O on N's site in a stack of monoclinic HfO2(010) between TiN(001) electrodes with 7.5 more O per nm², interface 1, first electrode layer from the oxide, 5 titanium neighbours, N = 9.4×10¹³ cm⁻²; HSE06 (remark: one site in one model; only its sign was checked against measurements); ΔSBH for electrons (positive = increase in effective work function) -0.01 eV